HSE06 predicts that In substituting for Sb in Cu3SbS4 (Pmn21) (1 in 4) has an energy of substitution of -0.05 eV.
HSE06 predicts that a Sb atom occupying an As lattice site (Sb_As) in trigonal Sc₃AsS₂ (No. 164) (1/4 substitution) has an energy of substitution of 1.53 eV.
r2SCAN+D3(BJ) gives a Se atom occupying a Te lattice site (Se_Te) (next to 3 Ta) in trigonal Hf₂TaS₄Te₂ (No. 156) (1/8 substitution) an energy of substitution of -0.73 eV.
rVV10 predicts that a Cl atom occupying a F lattice site (Cl_F) (site 4 of 6) in triclinic MgBi₂F₁₂ (No. 2) (1/24 substitution) has an energy of substitution of 2.19 eV.